Computed values

Compound & Case & Functional & Remark & BE(Pd 3d5/2) relative to the Fermi edge with single-line experimental calibration [eV] & XPS chemical shift of Pd 3d5/2 from the substrate component [eV] \\
\hline
clean (111) surface of palladium & surface Pd atom (bonded to 9 Pd, and to Cl of the adsorbate; 0.1 Å above the adsorbate-free surface's top heavy atom; one of 3 alike) beside intact adsorbed HfCl4, coverage 0.95 per nm² & PBEsol ΔSCF on r²SCAN+rVV10 geometries & its lab check passed, but had no case like this & 335.12 & 0.03 \\